First-principles data

RbNa2ReO4 in I-4 | HSE06 | volume: 17.0 Å³ per atom